Computed values

Crystal, Symmetry, Method, Result
1T-Li₂MnO₂, -, HSE06, calculated least direct gap 4.44 eV
Se2 Te1, P2, HSE06, calculated least direct gap 1.47 eV
Cl6 Cs2 K1 La1, R3̄, r2SCAN0, calculated least direct gap 7.73 eV; density 2.94 g/cm³; energy above competing phases 20 meV/atom
Au2 K1 Na1 O4, Amm2, HSE06, calculated least direct gap 3.04 eV
Mg1 O5 V2, Cmcm, r2SCAN+U, calculated least direct gap 2.28 eV
IF₇ (iodine heptafluoride), Aea2, r2SCAN+rVV10, calculated least direct gap 2.76 eV
Cr1 Cs3 F5, P4/mbm, r2SCAN, calculated least direct gap 1.81 eV
Sr₂GaTaO₆ (strontium gallium tantalate), I4/m, HSE06, calculated least direct gap 5.69 eV